[r2SCAN] ordered ZrS0.5Se1.5, P_Se (site 3 of 3) in a sheet, 1 out of 18 (remark: doubtful): WF = 6.31 eV